compound & case & theory & remark & stable charge across the gap of Al0.25Ga0.75N [e] \\
\hline
N dangling bond (backed by two Ga and one Al) with added H near the interface of SiO2 on the polar faces of Al0.25Ga0.75N & interface 2 (SiO₂ on N-polar Al₀.₂₅Ga₀.₇₅N(0001̄)), 1.1 Å into the Al₀.₂₅Ga₀.₇₅N & DFT-r2SCAN & one site in one model; shallow levels aren't counted; a lower structure may be missing & 0.00 \\
Ga dangling bond (backed by three N) with added OH near the interface of Al2O3 on Al0.25Ga0.75N(0001) & interface 1 (Al₂O₃ on Ga-polar Al₀.₂₅Ga₀.₇₅N(0001)), 0.8 Å into the Al₀.₂₅Ga₀.₇₅N & DFT-HSE06 & one site in one model; shallow levels aren't counted; a lower structure may be missing; the passivant also bonds to other atoms & 0.00 \\
an N dangling bond (backed by three Ga) with added H near the interface of Si3N4 on the polar faces of Al0.25Ga0.75N & 1.0 Å into the Al0.25Ga0.75N from interface 2, the N face, (000-1), of Al0.25Ga0.75N against Si3N4 & DFT-HSE06 & one site in one model; shallow levels aren't counted; a lower structure may be missing & 0.00 \\